Computed values

Mn-substituted polar orthorhombic HfO2 with Mn on 3.12% of cation sites and 1.56% of the O sites vacant to compensate it (fully relaxed, single Hf31MnO63 SQS) was studied in r2SCAN+rVV10, where its mean Bader charge of Mn equals 1.50 e, its mean Bader charge of Hf equals 2.73 e and its mean Bader charge of O equals -1.37 e. Within ωB97X-D3(BJ), the reactant adduct in the vapor-phase ligand-exchange step TaF5 + Zn(C2H5)2 → Ta(C2H5)F4 + Zn(C2H5)F (singlet spin state) is found to have a Ta-F distance (bond that the reaction breaks) of 1.89 Å, a Ta-F Mayer bond order (bond that the reaction breaks) of 0.97, a Zn-C distance (bond that the reaction breaks) of 1.97 Å, a Zn-C Mayer bond order (bond that the reaction breaks) of 0.93, a Ta-C distance (bond that the reaction forms) of 3.70 Å and a Ta-C Mayer bond order (bond that the reaction forms) of 0.00. monoclinic (P21/c) ZrO2 with Y on 12.5% of the cation sites and compensating vacancies on 3.12% of the O sites, with the dopants clustered on neighbouring sites (σ = 0, Zr28Y4O62 supercell) was studied in r²SCAN, where its mean static permittivity (at fixed strain) equals 19.4, its mean optical permittivity equals 4.66, its lowest principal static permittivity (at fixed strain) equals 16.7, its middle principal static permittivity (at fixed strain) equals 19.7 and its highest principal static permittivity (at fixed strain) equals 21.6. layered hexagonal (held flat) GaN with Y on 33.3% of the cation sites (clamped to the wurtzite phase's (0001) plane at 0% biaxial strain, one quasi-random Ga32Y16N48 cell) was studied in r2SCAN+rVV10, where its mean Bader charge of Ga equals 1.62 e, its mean Bader charge of Y equals 1.98 e and its mean Bader charge of N equals -1.74 e. Within HSE06 (relaxed in HSE06), one H2O molecule incorporated in a-InGaZnO4 (intact or as two OH groups) (at a site beside a void where it rests at charge 0 as two hydroxyls, with O bonded to Zn at 2.03 Å, Zn at 2.20 Å, In at 2.29 Å, and O bonded to In at 2.18 Å, In at 2.19 Å) (remark: a learned potential made the glass; not checked against measurements, and a related check on crystals missed; one site in one model) is found to have an energy as two hydroxyls less that as the whole molecule of -0.37 eV. Within CCSD(T)//ωB97X-D3(BJ), gas-phase ligand exchange between NbCl5 and Si2H6 to form NbHCl4 and SiH3SiH2Cl (remark: not checked against measurements) is found to have a reaction enthalpy at 298 K of 17.5 kJ/mol. Within B2GP-PLYP-D3(BJ)//ωB97X-D3(BJ), dissociative ionization of gas-phase CHClI by electron impact to give CClI⁺ + H + 2e⁻ (remark: not checked against measurements) is found to have a thermochemical threshold energy at 0 K of 12.22 eV. Within ωB97M-V//PBE0-D3(BJ), the gas-phase reaction Pt(CH2CHCH2)2 → Pt(CH2CHCH2) + CH2CHCH2 (remark: not checked against measurements) is found to have a reaction enthalpy at 298 K of 396.2 kJ/mol. The etch step (*O)3Si(OH) + HF(g) → (*O)3SiF + H2O(g) (HF replacing OH, with a neighbouring group of the surface as the proton's relay) on OH-covered SiO2 (101) surface (α-cristobalite model) with 4.9 (Si-O)3Si-OH groups per nm² (1.63 nm² surface cell) was studied in rev-vdW-DF2//r2SCAN+rVV10 (remark: r2SCAN+rVV10 missed its lab check on barriers), where its activation barrier (from the adsorbed state) equals 1.77 eV, its transition-state energy (relative to the separated reactants) equals 1.12 eV and its reverse barrier (from the adsorbed products) equals 1.54 eV. the gas-phase dissociative electron attachment e⁻ + CoEt(CO)3 → Co(CO)3⁻ + C2H5 was studied in B2GP-PLYP-D3(BJ)//ωB97X-D3(BJ) (remark: not checked against measurements; the double hybrid and the other functionals disagree), where its thermochemical threshold energy at 0 K equals -1.48 eV. the initially clean α-Al2O3(0001) surface with 0.7 O atoms per nm² each replaced by 2 Cl (1.37 nm² surface cell) was studied in r2SCAN+rVV10, where its shift of the vacuum level from the unmodified surface (against the potential deep in the slab) equals 1.26 eV. the ScCl3·HN(CH3)2 adduct preceding gas-phase protolysis to Sc(N(CH3)2)Cl2 and HCl (singlet spin state) was studied in ωB97X-D3(BJ), where its H-Cl distance (bond that the reaction forms) equals 3.45 Å and its H-Cl Mayer bond order (bond that the reaction forms) equals 0.00. Within PBEsol ΔSCF on r2SCAN geometries, Ga on Al's site next to interstitial H in wurtzite AlN (space group P63mc) (charge -1, atom: Al with 1 H at 1.75 Å and 4 N at 1.91 to 1.98 Å, 1.7 Å from the defect) (remark: such values missed their lab check, which had only other elements) is found to have a core-level Al 2p binding-energy shift (relative to the perfect crystal) of -0.72 eV. An Al atom (bonded to 4 O at 1.78 to 1.86 Å; 5.3 Å into the amorphous Al2O3 from the interface at the C face (000-1) of 4H-SiC) in a stack of Al2O3 on 4H-SiC(0001) was studied in HSE06 (remark: one small model of the interface), where its intrinsic-atomic-orbital (IAO) charge of Al (ground state) equals 1.36 e. polar orthorhombic (Pca21) ZrO2 with Lu on 12.5% of the cation sites and Ta on 12.5% of the cation sites (stress-free, one quasi-random Zr24Lu4Ta4O64 cell) was studied in r²SCAN, where its mean static permittivity (at fixed strain) equals 26.2, its static permittivity along the long axis a (at fixed strain) equals 22.2, its static permittivity along b (at fixed strain) equals 28.7 and its static permittivity along the polar axis c (at fixed strain) equals 27.6. Within scalar-relativistic MP2, an isolated Ar⁰–Hf⁰ atom pair (lowest state found, referenced to the free atoms) (remark: not checked against measurements) is found to have an interaction energy (0.45 Å apart) of 2439.9 eV, an interaction energy (0.5 Å apart) of 1741.7 eV, an interaction energy (0.6 Å apart) of 950.7 eV, an interaction energy (0.7 Å apart) of 561.9 eV, an interaction energy (0.8 Å apart) of 344.2 eV and an interaction energy (0.9 Å apart) of 214.4 eV. hexagonal ScOsGe (space group P-62m) (cell and coordinates from the r²SCAN meta-GGA) was studied in PBEsol + Boltzmann transport with a constant mean free path (remark: not checked against measurements), where its transverse orbital magnetoresistance Δρ/ρ (averaged over three axes, with field times mean free path at 100 T nm) equals 0.96 %, its transverse orbital magnetoresistance Δρ/ρ (averaged over three axes, with field times mean free path at 1000 T nm) equals 48 %, its longitudinal orbital magnetoresistance Δρ/ρ (averaged over three axes, with field times mean free path at 100 T nm) equals 0.61 % and its longitudinal orbital magnetoresistance Δρ/ρ (averaged over three axes, with field times mean free path at 1000 T nm) equals 26 %. Within PBEsol + non-self-consistent spin-orbit coupling on rescaled r2SCAN geometries, a free-standing 0.59 nm thick (001) film of NbAs (space group I41md) (4 atomic layers, unlike faces with the top one Nb-terminated, with 8.3 O atoms/nm² adsorbed in an ordered layer on the top face, 300 K, current along the less conductive in-plane <100> axis) (remark: not checked against measurements) is found to have a ballistic conductance per width (Fermi level shifted by -0.2 eV) of 3.40 G₀/nm, a ballistic conductance per width (Fermi level shifted by -0.1 eV) of 2.94 G₀/nm, a ballistic conductance per width (Fermi level shifted by +0.1 eV) of 3.18 G₀/nm and a ballistic conductance per width (Fermi level shifted by +0.2 eV) of 3.34 G₀/nm. Within r²SCAN, a Zn atom (bonded to 4 O; 3.30 Å from the defect) at an O vacancy (charge 0; the missing O was bonded to 2 In and 3 Zn; nearest metals Zn at 2.0 Å, In at 2.0 Å, Zn at 2.1 Å, In at 2.2 Å and Zn at 2.5 Å) in In-Zn-O in the amorphous phase (In:Zn at. ratio 1:2) (remark: not checked against measurements; a learned potential made the glass; it may ionize in a larger cell; with the core hole its sign may differ) is found to have an initial-state Zn 1s binding-energy shift (relative to its element's mean in the defect-free film) of -0.25 eV and an initial-state Zn 1s binding-energy shift (relative to the same atom without the defect) of 0.08 eV. Within PBEsol on rescaled r2SCAN geometries, a freestanding 1.17-nm-thick (001)-oriented thin film of tetragonal molybdenum disilicide (space group I4/mmm) (9 atomic layers thick, terminated on each side by Si 1.29 Å above the next Mo plane before relaxation, ordered top-side F adsorption at 9.7×10¹⁴ atoms/cm²) (remark: not checked against measurements) is found to have an adsorption energy per F atom (against ½ F2, negative if bound, without zero-point energy) of -4.34 eV. Within r2SCAN+rVV10, a free-standing (112) film of 8 cation layers cut from tetragonal (P42/nmc) HfO2 (indexed on a 3.6 × 3.6 × 5.2 Å cell, at -3% biaxial strain, bare) (remark: not checked against measurements; it may have no barrier to the lower form; only metastable) is found to have a surface stress along the cell's 4.89 Å edge (positive if tensile) of -1.67 N/m, a surface stress perpendicular to the cell's 4.89 Å edge (positive if tensile) of 10.67 N/m and a magnitude of the shear surface stress along the cell's 4.89 Å edge of 0.28 N/m. the gas-phase dissociation RhFCl → RhF + Cl was studied in r2SCAN-D4//ωB97X-D3(BJ) (remark: not checked against measurements; an electronic state is unsure), where its bond dissociation energy at 0 K equals 3.76 eV. the gas-phase reaction PF3 + H2O → PF2(OH) + HF was studied in transition-state theory on ωB97M(2)//PBE0-D3(BJ) (remark: not checked against measurements; the barrier from the reactants' complex may be much higher), where its log10 of the rate per molecule in s⁻¹ under 100 Pa of the co-reactant (200 °C) equals -12.9, its log10 of the rate per molecule in s⁻¹ under 100 Pa of the co-reactant (300 °C) equals -10.2 and its log10 of the rate per molecule in s⁻¹ under 100 Pa of the co-reactant (400 °C) equals -8.2. the gas-phase reaction ZrCl(NMe2)3 → ZrCl(NMe2)2 + NMe2 was studied in ωB97M-V//PBE0-D3(BJ) (remark: not checked against measurements), where its bond dissociation enthalpy at 298 K equals 376.1 kJ/mol, its Gibbs energy of reaction at 298 K and 1 bar equals 318 kJ/mol, its Gibbs energy of reaction at 500 K and 1 bar equals 277 kJ/mol and its Gibbs energy of reaction at 700 K and 1 bar equals 237 kJ/mol.